Simulation summary

r²SCAN run on cobalt telluride CoTe2 (Pnnm), Cd substitutional on Co, site fraction 1/8 finished: density of states within about 0.4 eV of the Fermi level = 0.694 states/eV per atom
BLYP run on Ta3CoW2Mo3 (R3) finished: density of states within about 0.4 eV of the Fermi level = 0.763 states/eV per atom, spin polarisation near the Fermi level = 5.92 %, largest spin moment on one atom = 1.319 μB
LDA run on NbMo2WTe8 (Pm) finished: density of states within about 0.4 eV of the Fermi level = 0.340 states/eV per atom
r²SCAN run on zirconium iron telluride Zr6FeTe2 (P-62m) finished: density of states within about 0.4 eV of the Fermi level = 0.800 states/eV per atom